DFT results

L10 NiZn (space group P4/mmm), (110) surface, 3.8 Å film by PBEsol (remark: doubtful: it includes the strain energy of another functional's geometry) => E<sub>surf</sub> 1.85 J/m2
(110) fluorite-type CoSi<sub>2</sub> surface (space group Fm-3m), d<sub>slab</sub> = 7.5 Å by PBEsol => E<sub>surf</sub> 2.00 J/m2
(11-20) delafossite PtCoO<sub>2</sub> surface, d<sub>slab</sub> = 4.2 Å by PBEsol => E<sub>surf</sub> 1.96 J/m2
(11-20) InAlPSb surface (space group R3m), d<sub>slab</sub> = 6.3 Å by RPBE (remark: doubtful: it includes the strain energy of another functional's geometry) => E<sub>surf</sub> 0.29 J/m2
(11-20) InAlPAs surface (space group R3m), d<sub>slab</sub> = 8.1 Å by LDA => E<sub>surf</sub> 0.74 J/m2
(010) HfNbN<sub>2</sub> surface (space group C2/m), d<sub>slab</sub> = 4.6 Å by MACE-MPA-0 (machine-learned potential) => E<sub>surf</sub> 2.17 J/m2
LiNbO2 (space group P63/mmc), (11-20) surface, 7.3 Å film by PBEsol (remark: doubtful: it includes the strain energy of another functional's geometry) => E<sub>surf</sub> 2.63 J/m2
NbMn (space group R-3m), (10-10) surface, 5.2 Å film by LDA (remark: doubtful: it includes the strain energy of another functional's geometry) => E<sub>surf</sub> 2.11 J/m2